Calculated properties

Crystal; Space group; System; Functional; Remark; Ionization energy [eV]
Cd4I3Br3Cl2; -; 2D sheet; PBE; doubtful; 6.63
pyrite-type nickel disulphide; -; (110) facet, 3.9 Å film; r2SCAN; -; 5.58
GeSi5; Imm2; (100) facet, 7.8 Å film, hydrogen-capped; PBE0@PBE; -; 5.41
RbPb2AsBr2; P-6m2; (11-20) facet, 4.3 Å film; HSEsol; -; 4.78